First-principles data

Calculations on Cs2HgPb [Cmcm] with PBE yield a calculated density of 5.55 g/cm^3, a formation energy ΔE_cp relative to the most competing phases of 17 meV/atom and an atomization energy per atom of 1.37 eV per atom.
Calculations on cubic LiPrPb₆ intermetallic [#225] with r²SCAN yield an E_form of -0.31 eV per atom.
Calculations on tetragonal FeTa₂O₆ (iron tantalum oxide) [#136] with r²SCAN yield a total magnetic moment per atom of 0.00 μB/atom.
Calculations on orthorhombic FeSbO₃ [#54] with r²SCAN yield a calculated density of 5.42 g/cm^3, a formation energy ΔE_cp relative to the most competing phases of 43 meV/atom and an atomization energy per atom of 4.65 eV per atom.
With r2SCAN+U, we obtain for orthorhombic TlFeBr₃ (thallium iron bromide) [#62] an E_form of -0.91 eV per atom.
With HSE06, we obtain for orthorhombic TlCuAu₂S₂ (thallium copper gold sulfide) [#64] a total magnetic moment per atom of 0.00 μB/atom.
Calculations on NaMn3O6 [P1] with r²SCAN yield a largest atomic magnetic moment of 3.91 μ_B, a saturation magnetization of 0.53 T and a lowest energy among non-FM spin configurations, referenced to FM of -23 meV per magnetic atom.
Calculations on triclinic Li₃Cr₂O₅ (lithium chromium oxide) [#1] with PET-OMat, harmonic (on a structure that the potential relaxed and DFT didn't) yield a lowest Γ-point optical phonon frequency from a machine-learned potential (negative if imaginary) of 173 cm-1, an ω_max(Γ) (MLIP, no LO-TO splitting) of 625 cm-1, a lowest cell-doubling zone-boundary phonon frequency (MLIP, imaginary modes shown as negative) of 92 cm-1, a most negative phonon frequency (MLIP, 0 if no imaginary modes) of 0 cm-1, a phonon ω_max (MLIP) of 665 cm-1 and a first moment of the normalised phonon DOS from a machine-learned potential of 370 cm-1.